formula; space group; functional; result
EuGaSn; P6₃/mmc, No. 194; r2SCAN; "shear modulus of elasticity 32 GPa; Young modulus 79 GPa"
Bi₂MgSnO₆; R3, No. 146; r2SCAN; K_0 93 GPa